| crystal | symmetry | system | functional | remark | result |
|---|---|---|---|---|---|
| fragmentation of surface-bound AlCp(CH3CH(CH2)CH3)2 into Al(CH3CH(CH2)CH3)2 and cyclopentadienyl adsorbates on the aluminum/ruthenium-terminated (110) facet of RuAl | - | - | harmonic transition-state theory on RPBE//rev-vdW-DF2 | an adsorbate's ring lies on the surface, and has nearly left its metal | log10(k_f/s⁻¹) at 200 °C 12.7; log10(k_f/s⁻¹) at 300 °C 13.0; log10(k_f/s⁻¹) at 400 °C 13.1 |
| gaseous RhOCl | - | name: chlorooxorhodium | binary-encounter-Bethe (BEB) theory on G0W0 levels//ωB97X-D3(BJ) | not checked against measurements | electron-impact TICS at 12 eV 0.376 Å²; electron-impact TICS at 15 eV 1.68 Å²; electron-impact TICS at 20 eV 4.01 Å²; electron-impact TICS at 30 eV 7.11 Å²; electron-impact TICS at 50 eV 9.74 Å²; electron-impact TICS at 70 eV 10.4 Å² |
| 4H-SiC(0001), with one OH on each top Si atom | - | ordered monolayer of the silanetriol C11H26O4Si (O-H* + R-Si(OH)3 → O-Si(OH)2R* + H2O, R = 11-hydroxyundecyl), 3.49 molecules per nm², 2 per cell | rev-vdW-DF2 | on the hexagonally stacked one of this polytype's two terraces; the silanes aren't cross-linked | number of tail bonds in the gauche conformation 0 per cell; average number of bonds formed with the substrate 1 per molecule; mean molecule–substrate silicon–oxygen bond distance 1.67 Å |
| amorphous HfO2 between Ti3AlC(001) electrodes | - | O atom (bonded to 4 Hf at 2.03 to 2.46 Å; 3.2 Å from the defect's centre; 4.5 Å into the amorphous HfO2 from the electrode's outer plane) at Cl on O's site (1.9 Å into the amorphous HfO2 from the electrode's outer plane) in a stack | LAK ΔSCF on r2SCAN geometries | atoms' shifts narrowly missed their lab check; one small model of the interface; the stack's own moments are left out | O 1s chemical shift relative to the same atom in the absence of the defect 0.19 eV |
| CO(ads) → C(ads) + O(ads) on Ir(100) | - | - | harmonic transition-state theory on optB88-vdW//rev-vdW-DF2 | the same calculation in rev-vdW-DF2 missed its lab check on barriers | log10(k_f/s⁻¹) at 200 °C -10.7; log10(k_f/s⁻¹) at 300 °C -6.8; log10(k_f/s⁻¹) at 400 °C -4.0; 300 °C reverse rate constant per site at unit coverages, log10(k/s⁻¹) 0.9; log10 of the reactive sticking coefficient at 300 °C -3.6 |
| α-Al2O3 | R-3c | Ga on Al's site next to Y on Al's site, charge 0, atom: Ga with 6 O at 1.92 to 2.04 Å, part of the defect | HSE06 ΔSCF on r2SCAN geometries | such values missed their lab check, which had only other elements | ΔE_B(Ga 2p) relative to Ga_Al (q = 0) -0.15 eV |
| TiSi2 (titanium disilicide) | No. 70 | vacancy-assisted antimony migration, substitutional on the Si site, paired with a Si vacancy, a < b < c setting, chemical potentials limited by the elemental phases or spontaneous vacancy formation, competing compounds neglected | optB86b-vdW on r2SCAN geometries | the same calculation in r2SCAN missed its lab check; diffusion in real samples may be far faster | activation energy of diffusion with equilibrium vacancies, Ti-rich 2.11 eV; activation energy of diffusion with equilibrium vacancies, Si-rich 2.94 eV |
| rutile magnesium difluoride | - | manganese-for-magnesium substitution | r2SCAN with HSE06 band edges | less sure for a partly filled d or f shell; the host's gap may be too narrow; this method missed its lab check | ε(0/+) − E_v 3.67 eV; E_c − ε(0/+) 5.79 eV |
| β-trisilicon tetranitride | No. 176 | zinc-for-silicon substitution, 1×10^20 uncharged defects per cm³, each with 2 unpaired electrons, mean over directions | HSE06 (partly with r2SCAN force constants) + T-matrix and Boltzmann transport | the same calculation in r2SCAN missed its lab check; leaves out scattering by the defect's spin or reorientation; may not be converged in the phonon mesh; this method makes the pure crystal's conductivity far too high; a defect's relative effect may be much too large; the force constants are rough | phonon thermal conductivity degradation (T = 300 K) 68 % |
| cubic scandium sesquioxide | No. 206 | complex of a tin-for-scandium substitution and a scandium monovacancy, most stable configuration on the diffusion path | r2SCAN meta-GGA | a rival form or path lies close; not checked against measurements | relaxation volume at charge -2, Fermi level at the top of the valence band 7.8 Å3; relaxation volume of the defect with charge -2, electron chemical potential at the CBM 5.2 Å3 |
| Sc–N bond breaking in Sc(OH)2(H2O)-NHSc(OH)2(H2O) (ScN model cluster) by H2O2(aq) with its O–O bond retained | - | with 3 extra explicit water molecules and 1 M etchant, route where the new group first attaches to the metal | ωB97M-V/SMD//B3LYP-D4 | this method missed its lab check; includes the metal's uptake of water; the metal may hold too few waters; forms with a further bridge, which can be much lower, were left out | electronic energy change on forming the reactant complex from the isolated reactants -156.6 kJ mol⁻¹; ΔE_elec of TS1 (Sc–O formation, H transfer) vs. separated reactants -127.5 kJ mol⁻¹; ΔE_el of the intermediate vs. separated reactants (scissile bond intact, new non-aqua ligand on the metal) -163.9 kJ mol⁻¹; E_elec(TS2, Sc–N breaking and H transfer) − E_elec(separated reactants) -113.6 kJ mol⁻¹; ΔE_elec of the product complex vs. separated reactants -217.0 kJ mol⁻¹ |
| α-cristobalite SiO2(101) surface with 4.9 single silanol groups per nm² | - | band of the O-H stretch of hydrogen-bonded OH bonded to Hf and Si (one mode per cell) at the reacting site before the step O-HfI3* + H → O-HfI2* + HI (earlier: HfI4 binds at O-H and loses I as HI), A_cell = 1.6 nm² | DFT (PBEsol) | - | mean bond length ⟨r⟩ of the stretching bonds 1.002 Å |
| amorphous In-Ga-Zn oxide (In:Ga:Zn = 2:1:1) | - | In atom (neighbours O at 2.05, 2.09, 2.12, 2.19 and 2.34 Å; nearest metal Ga at 2.95 Å; 2.66 Å from the defect) at an O vacancy (charge +1; the missing O was bonded to 2 In, 1 Ga and 1 Zn; nearest metals Ga at 2.2 Å, Zn at 2.2 Å, In at 2.4 Å, In at 2.7 Å and In at 3.2 Å) | r2SCAN meta-GGA | a learned potential made the glass; this form is never the stable one in HSE06 | l = 0 component of the spin population in the atom's PAW augmentation sphere 0.010 electrons; spin-up minus spin-down p occupancy of the atom's PAW sphere 0.007 electrons; local d spin magnetization in the PAW sphere 0.006 electrons |
| the reaction SiH4* + F* → SiH3* + HF* on Si-terminated tetragonal MoSi2(112) precovered with 16.9 F per nm² | - | 1.24 nm² cell | r2SCAN+rVV10//rev-vdW-DF2 | the same calculation in rev-vdW-DF2 missed its lab check on clean surfaces' barriers; the surface itself rearranges; the layer rearranges into a higher form than its reference, and a lower one may exist; the layer has a lower arrangement that the search missed; the layer rearranges into a lower form than its reference; may include a further rebuilding of the surface; the barrier may be too low, as DFT didn't follow the whole path | activation energy of the reverse reaction from the separately adsorbed products 1.80 eV |
| gaseous Si(NMe2)3(OH) | - | name: tris(dimethylamino)(hydroxy)silane | G0W0@ωB97X-D3(BJ)//ωB97X-D3(BJ) | - | BE of occupied level 1 (levels counted from the highest, degeneracies grouped) 8.3 eV; BE of occupied level 2 (levels counted from the highest, degeneracies grouped) 8.7 eV; BE of occupied level 3 (levels counted from the highest, degeneracies grouped) 11.6 eV; BE of occupied level 4 (levels counted from the highest, degeneracies grouped) 12.2 eV; BE of occupied level 5 (levels counted from the highest, degeneracies grouped) 12.4 eV; BE of occupied level 6 (levels counted from the highest, degeneracies grouped) 12.6 eV |
| near-interfacial nitrogen vacancy in the Si3N4/GaN(1-100) system | - | layer: amorphous Si3N4, distance from interface 2: 3.5 Å, bonded atoms: 3 Si | HISS | one site in one model; one charge is only metastable; the same calculation in HSE06 missed its lab check | +1/0 CTL relative to the GaN VBM 4.07 eV |
| Pt on Si's site with added H near the interface of SiO2 on Si(001) | - | 3.6 Å into the Si from interface 1 | TASK | one site in one model; not checked against measurements | thermodynamic transition level ε(+1/0) relative to the Si valence band maximum 0.03 eV; thermodynamic transition level ε(0/-1) relative to the Si valence band maximum 0.44 eV |
| fifth transition state in the aqueous cleavage of the Si-N bond of Si(NH2)2F-NHSiH3 (a cluster model of silicon nitride) by HF2⁻ with NH4⁺ | - | 3 further explicit waters, etchant at 1 mol/L, its parts already together, associative path; at this point: H transfer | ωB97M-V/SMD//B3LYP-D4 | - | Wiberg bond index of the Si–N bond to the leaving group 0.53 |
| orthorhombic Pbcn (No. 60) HfO2 with La on 6.25% of the cation sublattice, compensating vacancies on 1.56% of the O sublattice and uncompensated vacancies on another 1.56% of the O sublattice | - | zero external stress, random alloy modelled by one Hf30La2O62 SQS | HSE06 on r2SCAN+rVV10 geometries | not checked against measurements | highest occupied electronic level measured from that of the polar Pca2_1 structure, with energies lined up at the anions -1.42 eV; conduction-band-minimum shift from the polar Pca21 phase's value, anion-aligned -0.41 eV |
| AlSb (aluminium antimonide) | No. 216 | Li interstitial at the (111) intrinsic stacking fault, +1 charge state, referenced to its preferred bulk site on the energetically favored side of the polar fault | PBEsol on rescaled r2SCAN geometries (VASP) | not checked against measurements; uncertain by about 0.005 eV from the potential step across the fault | E_site (1.7 Å from the fault midplane toward the cation face, neighbors: 3 Al + 3 Sb) -0.048 eV |
| reaction MoH2Cp2* → MoHCp2* + H* on Mo(321) precovered with 6.6 CO per nm² | - | lateral cell area: 1.67 nm² | harmonic transition-state theory on RPBE//rev-vdW-DF2 | an adsorbate's ring lies on the surface, and has nearly left its metal; may be too fast, as any rise to the separated fragments isn't counted | log10(k_f/s⁻¹) at 200 °C 3.6; log10(k_f/s⁻¹) at 300 °C 5.3; log10(k_f/s⁻¹) at 400 °C 6.5 |
| amorphous GeSe | - | reaction Ge-Ge + H2 → Ge-H + H-Ge of one molecule with one Ge-Ge bond, at one 2.7 Å bond picked for a low transition state, with the attacked Ge bonded to 3 Se and 1 Ge, and the leaving Ge to 2 Se and 2 Ge at angles of 101°, 113° and 127° to the bond | r2SCAN+rVV10 | this method missed its lab check on reaction energies; a learned potential made the glass; other bonds change too | Δ_rG at 25 °C and gas partial pressures of 1 bar each 0.93 eV; Δ_rG at 400 °C and gas partial pressures of 1 bar each 1.44 eV; Δ_rG at 900 °C and gas partial pressures of 1 bar each 2.11 eV |
| Al2SbAs | No. 115 | interstitial ruthenium, ordered structure, atoms exchanged with the bulk elements | r2SCAN+rVV10 with HSE06 band edges | a lower state may be missing; not checked against measurements | defect formation energy at mid-gap 1.70 eV; ground-state defect charge for E_F − E_V = E_g/2 1 e |
| am-HfO2 with a surface F concentration of 6.7 at./nm² | - | surface Hf atom (bonded to 3 O and 3 F, and to N of the adsorbate; 2.7 Å below the adsorbate-free surface's top heavy atom) beside intact adsorbed NH3, at a coverage of 0.84/nm² | PBEsol ΔSCF on r2SCAN+rVV10 geometries | its lab check passed, but had no case like this; one small patch, and a learned potential made the glass; the surface is metastable, as it has a lower form; a bond of the surface opens; less sure for a transition metal in a compound | Hf 4f7/2 core-level shift with respect to the substrate line 0.58 eV |